First-principles data

Compound & Space group & Case & Theory & Spin population summed over all Mg atoms [electrons] & Spin population summed over all N atoms [electrons] & Spin population summed over all O atoms [electrons] & Spin population summed over all Si atoms [electrons] \\
\hline
α-quartz SiO2 & P3221 & Mg on Si's site next to N on O's site, charge +2, spin 1/2, about C1 symmetry & DFT-HSE06 & 0.00 & 0.77 & 0.20 & 0.03 \\